Calculated properties

At the DFT (r2SCAN) level, Zn<sub>3</sub>Ag<sub>2</sub>La in P6/mmm, hexagonal shows a bare plasma frequency ω<sub>pl</sub> of 5.11 eV, a √⟨v_F²⟩ of 6.44 ×10⁵ m/s, an interconnect figure of merit ρλ of 12.9 ×10⁻¹⁶ Ω m², a lowest plasma frequency ω<sub>p</sub> of 5.01 eV, a largest principal value of ω<sub>p</sub> of 5.31 eV and a product of bulk resistivity and mean free path (ρ<sub>0λ</sub>) along the optimal axis of 12.8 ×10⁻¹⁶ Ω m².

According to DFT (r2SCAN), Ni<sub>2</sub>TiB<sub>4</sub> in Immm, orthorhombic has a bare plasma frequency ω<sub>pl</sub> of 3.16 eV, a √⟨v_F²⟩ of 2.86 ×10⁵ m/s, an interconnect figure of merit ρλ of 17.0 ×10⁻¹⁶ Ω m², a lowest plasma frequency ω<sub>p</sub> of 2.68 eV, a largest principal value of ω<sub>p</sub> of 3.39 eV and a product of bulk resistivity and mean free path (ρ<sub>0λ</sub>) along the optimal axis of 13.6 ×10⁻¹⁶ Ω m².

According to DFT (r2SCAN), Ga<sub>5</sub>Ir<sub>6</sub>Mg in Cmmm, orthorhombic has a bare plasma frequency ω<sub>pl</sub> of 4.86 eV, a √⟨v_F²⟩ of 10.4 ×10⁵ m/s, an interconnect figure of merit ρλ of 23.6 ×10⁻¹⁶ Ω m², a lowest plasma frequency ω<sub>p</sub> of 4.72 eV, a largest principal value of ω<sub>p</sub> of 4.96 eV and a product of bulk resistivity and mean free path (ρ<sub>0λ</sub>) along the optimal axis of 22.7 ×10⁻¹⁶ Ω m².

According to r2SCAN+U+rVV10, Mn<sub>3</sub>NaBr<sub>8</sub> in C2/m, monoclinic has a bare plasma frequency ω<sub>pl</sub> of 1.07 eV, a √⟨v_F²⟩ of 1.53 ×10⁵ m/s, an interconnect figure of merit ρλ of 70.7 ×10⁻¹⁶ Ω m², a lowest plasma frequency ω<sub>p</sub> of 0.38 eV, a largest principal value of ω<sub>p</sub> of 1.38 eV and a product of bulk resistivity and mean free path (ρ<sub>0λ</sub>) along the optimal axis of 46.7 ×10⁻¹⁶ Ω m².

At the DFT (r2SCAN) level, Ni<sub>4</sub>Ti<sub>3</sub> in R-3, rhombohedral shows a bare plasma frequency ω<sub>pl</sub> of 2.51 eV, a √⟨v_F²⟩ of 2.10 ×10⁵ m/s, an interconnect figure of merit ρλ of 17.5 ×10⁻¹⁶ Ω m², a lowest plasma frequency ω<sub>p</sub> of 2.26 eV, a largest principal value of ω<sub>p</sub> of 2.95 eV and a product of bulk resistivity and mean free path (ρ<sub>0λ</sub>) along the optimal axis of 13.3 ×10⁻¹⁶ Ω m².

According to DFT (r2SCAN), Co<sub>3</sub>Ni<sub>3</sub>S<sub>8</sub> in R-3m, rhombohedral has a bare plasma frequency ω<sub>pl</sub> of 2.18 eV, a √⟨v_F²⟩ of 2.69 ×10⁵ m/s, an interconnect figure of merit ρλ of 30.2 ×10⁻¹⁶ Ω m², a lowest plasma frequency ω<sub>p</sub> of 2.17 eV, a largest principal value of ω<sub>p</sub> of 2.19 eV and a product of bulk resistivity and mean free path (ρ<sub>0λ</sub>) along the optimal axis of 29.7 ×10⁻¹⁶ Ω m².

According to DFT (r2SCAN), CeRuIn in C2/m has a bare plasma frequency ω<sub>pl</sub> of 2.29 eV, a √⟨v_F²⟩ of 2.61 ×10⁵ m/s, an interconnect figure of merit ρλ of 26.2 ×10⁻¹⁶ Ω m², a lowest plasma frequency ω<sub>p</sub> of 1.68 eV, a largest principal value of ω<sub>p</sub> of 2.78 eV and a product of bulk resistivity and mean free path (ρ<sub>0λ</sub>) along the optimal axis of 19.2 ×10⁻¹⁶ Ω m².

At the DFT (r2SCAN) level, CaLaB12 in P4/mmm shows a bare plasma frequency ω<sub>pl</sub> of 4.02 eV, a √⟨v_F²⟩ of 8.89 ×10⁵ m/s, an interconnect figure of merit ρλ of 27.4 ×10⁻¹⁶ Ω m², a lowest plasma frequency ω<sub>p</sub> of 3.72 eV, a largest principal value of ω<sub>p</sub> of 4.15 eV and a product of bulk resistivity and mean free path (ρ<sub>0λ</sub>) along the optimal axis of 25.6 ×10⁻¹⁶ Ω m².

According to DFT (r2SCAN), In<sub>3</sub>Zn in P4/mmm, tetragonal has a bare plasma frequency ω<sub>pl</sub> of 9.74 eV, a √⟨v_F²⟩ of 14.9 ×10⁵ m/s, an interconnect figure of merit ρλ of 7.99 ×10⁻¹⁶ Ω m², a lowest plasma frequency ω<sub>p</sub> of 9.15 eV, a largest principal value of ω<sub>p</sub> of 10.03 eV and a product of bulk resistivity and mean free path (ρ<sub>0λ</sub>) along the optimal axis of 7.67 ×10⁻¹⁶ Ω m².

At the DFT (r2SCAN) level, Hf4Co3Ir in R-3m shows a bare plasma frequency ω<sub>pl</sub> of 3.46 eV, a √⟨v_F²⟩ of 4.45 ×10⁵ m/s, an interconnect figure of merit ρλ of 19.4 ×10⁻¹⁶ Ω m², a lowest plasma frequency ω<sub>p</sub> of 3.38 eV, a largest principal value of ω<sub>p</sub> of 3.59 eV and a product of bulk resistivity and mean free path (ρ<sub>0λ</sub>) along the optimal axis of 18.0 ×10⁻¹⁶ Ω m².

According to DFT (r2SCAN), Al<sub>2</sub>CuCr in P4/mmm, tetragonal has a bare plasma frequency ω<sub>pl</sub> of 3.69 eV, a √⟨v_F²⟩ of 3.91 ×10⁵ m/s, an interconnect figure of merit ρλ of 14.9 ×10⁻¹⁶ Ω m², a lowest plasma frequency ω<sub>p</sub> of 3.60 eV, a largest principal value of ω<sub>p</sub> of 3.86 eV and a product of bulk resistivity and mean free path (ρ<sub>0λ</sub>) along the optimal axis of 14.6 ×10⁻¹⁶ Ω m².

At the DFT (r2SCAN) level, NiMoW<sub>2</sub>B<sub>3</sub> in Cmcm, orthorhombic shows a bare plasma frequency ω<sub>pl</sub> of 4.05 eV, a √⟨v_F²⟩ of 4.71 ×10⁵ m/s, an interconnect figure of merit ρλ of 15.2 ×10⁻¹⁶ Ω m², a lowest plasma frequency ω<sub>p</sub> of 3.78 eV, a largest principal value of ω<sub>p</sub> of 4.23 eV and a product of bulk resistivity and mean free path (ρ<sub>0λ</sub>) along the optimal axis of 13.8 ×10⁻¹⁶ Ω m².

According to r2SCAN+rVV10, erbium antimonide in Pm-3m, cubic has a bare plasma frequency ω<sub>pl</sub> of 4.14 eV, a √⟨v_F²⟩ of 6.09 ×10⁵ m/s and an interconnect figure of merit ρλ of 18.9 ×10⁻¹⁶ Ω m².

At the DFT (r2SCAN) level, Sn5As4Se in C2/m shows a bare plasma frequency ω<sub>pl</sub> of 7.19 eV, a √⟨v_F²⟩ of 10.8 ×10⁵ m/s, an interconnect figure of merit ρλ of 10.6 ×10⁻¹⁶ Ω m², a lowest plasma frequency ω<sub>p</sub> of 7.04 eV, a largest principal value of ω<sub>p</sub> of 7.38 eV and a product of bulk resistivity and mean free path (ρ<sub>0λ</sub>) along the optimal axis of 10.2 ×10⁻¹⁶ Ω m².

According to DFT (r2SCAN), Al<sub>3</sub>MnCa<sub>3</sub>Si<sub>2</sub> in P-62m, hexagonal has a bare plasma frequency ω<sub>pl</sub> of 2.56 eV, a √⟨v_F²⟩ of 4.22 ×10⁵ m/s, an interconnect figure of merit ρλ of 34.4 ×10⁻¹⁶ Ω m², a lowest plasma frequency ω<sub>p</sub> of 2.34 eV, a largest principal value of ω<sub>p</sub> of 2.66 eV and a product of bulk resistivity and mean free path (ρ<sub>0λ</sub>) along the optimal axis of 33.1 ×10⁻¹⁶ Ω m².

According to DFT (r2SCAN), Au<sub>5</sub>Ca<sub>2</sub>Ge<sub>3</sub> in Ibam, orthorhombic has a bare plasma frequency ω<sub>pl</sub> of 3.53 eV, a √⟨v_F²⟩ of 5.37 ×10⁵ m/s, an interconnect figure of merit ρλ of 22.5 ×10⁻¹⁶ Ω m², a lowest plasma frequency ω<sub>p</sub> of 3.05 eV, a largest principal value of ω<sub>p</sub> of 3.88 eV and a product of bulk resistivity and mean free path (ρ<sub>0λ</sub>) along the optimal axis of 18.7 ×10⁻¹⁶ Ω m².

At the DFT (r2SCAN) level, Al<sub>4</sub>PtY in Cmcm, orthorhombic shows a bare plasma frequency ω<sub>pl</sub> of 4.49 eV, a √⟨v_F²⟩ of 6.62 ×10⁵ m/s, an interconnect figure of merit ρλ of 17.3 ×10⁻¹⁶ Ω m², a lowest plasma frequency ω<sub>p</sub> of 2.81 eV, a largest principal value of ω<sub>p</sub> of 5.14 eV and a product of bulk resistivity and mean free path (ρ<sub>0λ</sub>) along the optimal axis of 13.5 ×10⁻¹⁶ Ω m².

At the DFT (r2SCAN) level, Ga<sub>5</sub>Rh<sub>2</sub> in C2/c, monoclinic shows a bare plasma frequency ω<sub>pl</sub> of 3.08 eV, a √⟨v_F²⟩ of 5.03 ×10⁵ m/s, an interconnect figure of merit ρλ of 30.3 ×10⁻¹⁶ Ω m², a lowest plasma frequency ω<sub>p</sub> of 2.46 eV, a largest principal value of ω<sub>p</sub> of 3.98 eV and a product of bulk resistivity and mean free path (ρ<sub>0λ</sub>) along the optimal axis of 21.3 ×10⁻¹⁶ Ω m².

According to DFT (r2SCAN), In<sub>2</sub>Pd<sub>4</sub>Sr in I4/mcm, tetragonal has a bare plasma frequency ω<sub>pl</sub> of 4.52 eV, a √⟨v_F²⟩ of 5.75 ×10⁵ m/s, an interconnect figure of merit ρλ of 14.8 ×10⁻¹⁶ Ω m², a lowest plasma frequency ω<sub>p</sub> of 4.03 eV, a largest principal value of ω<sub>p</sub> of 5.36 eV and a product of bulk resistivity and mean free path (ρ<sub>0λ</sub>) along the optimal axis of 10.2 ×10⁻¹⁶ Ω m².

According to r2SCAN+rVV10, CeTlK<sub>2</sub>S<sub>4</sub> in P2/m, monoclinic has a bare plasma frequency ω<sub>pl</sub> of 1.39 eV, a √⟨v_F²⟩ of 1.41 ×10⁵ m/s, an interconnect figure of merit ρλ of 71.0 ×10⁻¹⁶ Ω m², a lowest plasma frequency ω<sub>p</sub> of 0.59 eV, a largest principal value of ω<sub>p</sub> of 1.79 eV and a product of bulk resistivity and mean free path (ρ<sub>0λ</sub>) along the optimal axis of 48.6 ×10⁻¹⁶ Ω m².

According to DFT (r2SCAN), CuCeSb<sub>2</sub> in P4/nmm, tetragonal has a bare plasma frequency ω<sub>pl</sub> of 2.66 eV, a √⟨v_F²⟩ of 3.52 ×10⁵ m/s, an interconnect figure of merit ρλ of 32.2 ×10⁻¹⁶ Ω m², a lowest plasma frequency ω<sub>p</sub> of 1.16 eV, a largest principal value of ω<sub>p</sub> of 3.15 eV and a product of bulk resistivity and mean free path (ρ<sub>0λ</sub>) along the optimal axis of 24.9 ×10⁻¹⁶ Ω m².

According to DFT (r2SCAN), AlW<sub>2</sub>Si<sub>3</sub> in P4mm, tetragonal has a bare plasma frequency ω<sub>pl</sub> of 3.57 eV, a √⟨v_F²⟩ of 4.57 ×10⁵ m/s, an interconnect figure of merit ρλ of 18.4 ×10⁻¹⁶ Ω m², a lowest plasma frequency ω<sub>p</sub> of 2.28 eV, a largest principal value of ω<sub>p</sub> of 4.06 eV and a product of bulk resistivity and mean free path (ρ<sub>0λ</sub>) along the optimal axis of 14.4 ×10⁻¹⁶ Ω m².

According to r2SCAN+U, EuCrO3 in Pnma has a bare plasma frequency ω<sub>pl</sub> of 0.48 eV, a √⟨v_F²⟩ of 0.55 ×10⁵ m/s, an interconnect figure of merit ρλ of 135 ×10⁻¹⁶ Ω m², a lowest plasma frequency ω<sub>p</sub> of 0.38 eV, a largest principal value of ω<sub>p</sub> of 0.56 eV and a product of bulk resistivity and mean free path (ρ<sub>0λ</sub>) along the optimal axis of 115 ×10⁻¹⁶ Ω m².

According to DFT (r2SCAN), Al<sub>5</sub>Cu<sub>2</sub>Y in Immm, orthorhombic has a bare plasma frequency ω<sub>pl</sub> of 4.78 eV, a √⟨v_F²⟩ of 7.47 ×10⁵ m/s, an interconnect figure of merit ρλ of 17.0 ×10⁻¹⁶ Ω m², a lowest plasma frequency ω<sub>p</sub> of 4.26 eV, a largest principal value of ω<sub>p</sub> of 5.33 eV and a product of bulk resistivity and mean free path (ρ<sub>0λ</sub>) along the optimal axis of 14.1 ×10⁻¹⁶ Ω m².

According to DFT (r2SCAN), SnInY<sub>4</sub>N<sub>2</sub> in P-6m2, hexagonal has a bare plasma frequency ω<sub>pl</sub> of 3.77 eV, a √⟨v_F²⟩ of 5.12 ×10⁵ m/s, an interconnect figure of merit ρλ of 18.7 ×10⁻¹⁶ Ω m², a lowest plasma frequency ω<sub>p</sub> of 1.18 eV, a largest principal value of ω<sub>p</sub> of 4.54 eV and a product of bulk resistivity and mean free path (ρ<sub>0λ</sub>) along the optimal axis of 13.1 ×10⁻¹⁶ Ω m².

At the DFT (r2SCAN) level, Ag6Al5 in P-1 shows a bare plasma frequency ω<sub>pl</sub> of 5.98 eV, a √⟨v_F²⟩ of 9.26 ×10⁵ m/s, an interconnect figure of merit ρλ of 13.7 ×10⁻¹⁶ Ω m², a lowest plasma frequency ω<sub>p</sub> of 5.16 eV, a largest principal value of ω<sub>p</sub> of 7.10 eV and a product of bulk resistivity and mean free path (ρ<sub>0λ</sub>) along the optimal axis of 10.1 ×10⁻¹⁶ Ω m².

At the DFT (r2SCAN) level, PdY<sub>6</sub>Se<sub>5</sub> in C2/m, monoclinic shows a bare plasma frequency ω<sub>pl</sub> of 1.84 eV, a √⟨v_F²⟩ of 3.32 ×10⁵ m/s, an interconnect figure of merit ρλ of 51.3 ×10⁻¹⁶ Ω m², a lowest plasma frequency ω<sub>p</sub> of 1.64 eV, a largest principal value of ω<sub>p</sub> of 1.98 eV and a product of bulk resistivity and mean free path (ρ<sub>0λ</sub>) along the optimal axis of 44.8 ×10⁻¹⁶ Ω m².

According to DFT (r2SCAN), Sc6ZrIn5 in Immm has a bare plasma frequency ω<sub>pl</sub> of 1.96 eV, a √⟨v_F²⟩ of 2.06 ×10⁵ m/s, an interconnect figure of merit ρλ of 29.6 ×10⁻¹⁶ Ω m², a lowest plasma frequency ω<sub>p</sub> of 1.68 eV, a largest principal value of ω<sub>p</sub> of 2.25 eV and a product of bulk resistivity and mean free path (ρ<sub>0λ</sub>) along the optimal axis of 23.3 ×10⁻¹⁶ Ω m².

At the DFT (r2SCAN) level, In<sub>3</sub>Pd<sub>2</sub>La<sub>3</sub> in P-62m, hexagonal shows a bare plasma frequency ω<sub>pl</sub> of 3.28 eV, a √⟨v_F²⟩ of 3.93 ×10⁵ m/s, an interconnect figure of merit ρλ of 19.2 ×10⁻¹⁶ Ω m², a lowest plasma frequency ω<sub>p</sub> of 2.75 eV, a largest principal value of ω<sub>p</sub> of 4.14 eV and a product of bulk resistivity and mean free path (ρ<sub>0λ</sub>) along the optimal axis of 11.4 ×10⁻¹⁶ Ω m².

At the DFT (r2SCAN) level, Ga<sub>12</sub>AgCa<sub>2</sub> in P4/nbm, tetragonal shows a bare plasma frequency ω<sub>pl</sub> of 4.68 eV, a √⟨v_F²⟩ of 8.67 ×10⁵ m/s, an interconnect figure of merit ρλ of 21.2 ×10⁻¹⁶ Ω m², a lowest plasma frequency ω<sub>p</sub> of 2.25 eV, a largest principal value of ω<sub>p</sub> of 5.51 eV and a product of bulk resistivity and mean free path (ρ<sub>0λ</sub>) along the optimal axis of 15.5 ×10⁻¹⁶ Ω m².

At the DFT (r2SCAN) level, PtRhMoW in Pmmm, orthorhombic shows a bare plasma frequency ω<sub>pl</sub> of 6.22 eV, a √⟨v_F²⟩ of 5.92 ×10⁵ m/s, an interconnect figure of merit ρλ of 8.48 ×10⁻¹⁶ Ω m², a lowest plasma frequency ω<sub>p</sub> of 5.03 eV, a largest principal value of ω<sub>p</sub> of 6.74 eV and a product of bulk resistivity and mean free path (ρ<sub>0λ</sub>) along the optimal axis of 7.24 ×10⁻¹⁶ Ω m².

At the DFT (r2SCAN) level, Ir<sub>3</sub>Zr<sub>2</sub>Ca in P4/mmm, tetragonal shows a bare plasma frequency ω<sub>pl</sub> of 4.41 eV, a √⟨v_F²⟩ of 5.20 ×10⁵ m/s, an interconnect figure of merit ρλ of 14.7 ×10⁻¹⁶ Ω m², a lowest plasma frequency ω<sub>p</sub> of 3.43 eV, a largest principal value of ω<sub>p</sub> of 5.91 eV and a product of bulk resistivity and mean free path (ρ<sub>0λ</sub>) along the optimal axis of 9.44 ×10⁻¹⁶ Ω m².